P42/nmc tetragonal ZrO2, Be on 3.12% of cation sites, compensating O vacancies on 1.56% of O sites, epitaxially strained to the (001) plane of the polar phase at -2% biaxial strain, in its own lowest-energy orientation, single Zr31BeO63 SQS by DFT (r2SCAN) (remark: the same calculation in r2SCAN+rVV10 missed its lab check) -> energy relative to the polar Pca21 film -15.1 meV per formula unit
GaAl7N8 in Cm, Br on N's site, an ordered alloy, on the 4b site with 3 Al + 1 Ga neighbours at a mean 1.90 Å by r²SCAN with HSE06 band edges (remark: a lower state may be missing) -> highest stable charge 2 e, lowest stable charge 0.00 e
water-solvated SiF3-OSn(OH)3, pre-attack state, target bond denoted by the dash by B3LYP-D4/C-PCM -> Si-O distance (bond to the leaving group) 1.573 Å
monoclinic HfO2 in P21/c, lutetium replacing hafnium, q = +1, S = 1, approximate C1 symmetry by r²SCAN on HSE06 geometries (remark: a lower, rearranged state exists) -> net spin on all the Hf atoms -0.08 electrons, net spin on all the Lu atoms 0.02 electrons, net spin on all the O atoms 2.06 electrons
amorphous In-Ga-Zn oxide (In:Ga:Zn = 1:1:4), O atom (bonded to 1 Ga and 2 Zn; 3.86 Å from the defect) at an O vacancy (charge 0; the missing O was bonded to 3 Zn; nearest metals Zn at 1.6 Å, Zn at 1.7 Å, Zn at 2.1 Å, Zn at 3.0 Å and Zn at 3.0 Å) by HSE06 on r²SCAN geometries (remark: such values missed their lab check; a learned potential made the glass) -> quadrupole coupling C_Q of ¹⁷O 6.05 MHz
trigonal W2C in P-31m, chlorine in an interstitial position, energetically preferred site, Cl with 8 C and 6 W neighbors, referenced to Cl2 gas by DFT (r2SCAN) (remark: not checked against measurements) -> solution energy (without zero-point energy) 5.28 eV, solution energy (with zero-point energy) 5.31 eV
otherwise H-covered Si(001)-2×1, reaction Si3H8(g) → Si3H7* + H* (dissociative adsorption) at neighbouring atoms of two dimers in one row (bare Si and bare Si), 2.36 nm² cell by r²SCAN+rVV10 (remark: this method missed its lab check on barriers) -> activation barrier (from the adsorbed state) 0.10 eV, transition-state energy (relative to the separated reactants) -0.47 eV, reverse barrier 2.21 eV, overall barrier (largest rise from any state to a later one) 0.10 eV
aqueous half-reaction [As(HPO4)(OH)4]⁻ + 2 e⁻ ⇌ [AsO(PO4)(OH)]³⁻ + 2 H2O, ligand, in any protonation state: phosphate by ωB97M-V/C-PCM//B3LYP-D4 with no outer waters and a literature proton hydration energy (remark: the same calculation in ωB97M-V/SMD missed its lab check) -> standard reduction potential vs SHE -0.33 V